Simulation summary

When the VCl₃ + HCl abstraction channel of the gas-phase H + VCl₄ reaction is calculated with transition-state theory with Eckart tunneling on PBE0-D3(BJ)//ωB97X-D3(BJ) (remark: not checked against measurements), the common logarithm of the high-pressure limiting rate coefficient in cm³ molecule⁻¹ s⁻¹ at 100 °C is -10.2, the common logarithm of the high-pressure limiting rate coefficient in cm³ molecule⁻¹ s⁻¹ at 200 °C is -10.0, the common logarithm of the high-pressure limiting rate coefficient in cm³ molecule⁻¹ s⁻¹ at 300 °C is -9.9 and the common logarithm of the high-pressure limiting rate coefficient in cm³ molecule⁻¹ s⁻¹ at 400 °C is -9.8.
When interstitial O in monoclinic gallium(III) oxide (M_tot = 1 μ_B at q = -1, M_tot = 0 μ_B at q = -2, metastable state at q = -2) is calculated with HISS (remark: one charge is never the lowest (negative U); such values missed their lab check), the reorganisation energy λ for q = -1, starting at the q = -2 equilibrium geometry is 2.26 eV and the reorganisation energy λ for q = -2, starting at the q = -1 equilibrium geometry is 2.51 eV.